| compound | space group | method | theoretical VBM–CBM gap [eV] |
|---|---|---|---|
| In₂BaP₂ | R3̄m | HSE06 | 0.6 |
| Mo₃Nb₃Ge₂Si | P6̄2m | HSE06 | 0.0 |